[DFT-r2SCAN] NaGaTe₂ (I4/mcm), (301)-oriented surface (remark: perhaps lowered by a distortion): surface energy = 0.25 J/m2
[DFT-r2SCAN] Ta₇W₅ (Cmmm), (120)-oriented surface: surface energy = 3.15 J/m2
[DFT-r2SCAN] Tb₄CoAg (F4̄3m), (100)-oriented surface, spin polarization neglected: surface energy = 1.14 J/m2
[DFT-r2SCAN] Sc₅ZrN₆ (C2/m), (131)-oriented surface: surface energy = 1.43 J/m2
[DFT-r2SCAN] MnCo₂Ga₄ (P4/mmm), (112)-oriented surface: surface energy = 1.43 J/m2
[r2SCAN+rVV10] LaPdCd₂ (Cmcm), (112)-oriented surface: surface energy = 1.17 J/m2
[r2SCAN+rVV10] BrF₅ (Cmc2₁), (201)-oriented surface: surface energy = 0.12 J/m2
[r2SCAN+rVV10] CaTiN₂ (P4/nmm), (101)-oriented surface: surface energy = 1.45 J/m2
[DFT-r2SCAN] HfW₇ (Im3̄m), (211)-oriented surface: surface energy = 3.50 J/m2
[DFT-r2SCAN] Sr₂Au₆Ge₃ (R3̄c), (101̄0)-oriented surface (remark: perhaps lowered by a distortion): surface energy = 0.55 J/m2
[DFT-r2SCAN] Pt₂Si₃ (P6₃/mmc), (101̄2)-oriented surface (remark: perhaps lowered by a distortion): surface energy = 1.21 J/m2
[r2SCAN+rVV10] PdS₂Cl₆ (P1̄), (011̄)-oriented surface: surface energy = 0.15 J/m2
[DFT-r2SCAN] Sr₂Ag₅Cd₅ (Pmmm), (010)-oriented surface: surface energy = 0.75 J/m2
[DFT-PBEsol] RhAs (Pnma), (001)-oriented surface: surface energy = 1.05 J/m2
[DFT-r2SCAN] Th₅Pd₂ (C2/c), (201̄)-oriented surface: surface energy = 1.13 J/m2
[DFT-r2SCAN] CoGeS (P2₁/c), (111̄)-oriented surface, spin polarization neglected: surface energy = 1.39 J/m2
[DFT-r2SCAN] Sr₄RuO₆ (R3̄c), (123̄2)-oriented surface: surface energy = 1.11 J/m2
[DFT-r2SCAN] Ba2CdTeO6 (R-3), (0001) surface (remark: may be polar): surface energy = 1.48 J/m2
[DFT-r2SCAN] CdSiN₂ (Pna2₁), (110)-oriented surface (remark: may be polar): surface energy = 1.92 J/m2
[DFT-r2SCAN] SrGaSn (P6₃/mmc), (101̄3)-oriented surface: surface energy = 0.66 J/m2
[DFT-r2SCAN] Hf₂SnN MAX phase (P6₃/mmc), (101̄0)-oriented surface (remark: perhaps lowered by a distortion): surface energy = 1.28 J/m2
[DFT-r2SCAN] GaAlO3 (Pna21), (010) surface: surface energy = 1.58 J/m2
[DFT-r2SCAN] Co₂GeAs (P2₁/c), (010)-oriented surface, spin polarization neglected: surface energy = 1.75 J/m2
[DFT-r2SCAN] LiZn₂AlSe₄ (I4̄2m), (101)-oriented surface: surface energy = 0.51 J/m2
[DFT-r2SCAN] wurtzite MgTe (P63mc), (21-30) surface: surface energy = 0.36 J/m2
[DFT-r2SCAN] Ho2Mo2C3 (C2/m), (20-1) surface: surface energy = 2.16 J/m2
[DFT-r2SCAN] Sc₂InAl (Fm3̄m), (331)-oriented surface: surface energy = 1.27 J/m2
[DFT-r2SCAN] CaIn₁₀O₁₆ (R3m), (101̄4)-oriented surface: surface energy = 1.23 J/m2
[DFT-r2SCAN] Sc3ZnC (Imma), (011) surface: surface energy = 1.52 J/m2
[DFT-r2SCAN] Sc₃Mo₄ (R3̄m), (022̄1)-oriented surface: surface energy = 1.82 J/m2
[r2SCAN+rVV10] Sc3AuO (Imma), (001) surface: surface energy = 1.92 J/m2
[DFT-r2SCAN] Gd3AlO (P4/mbm), (210) surface: surface energy = 1.05 J/m2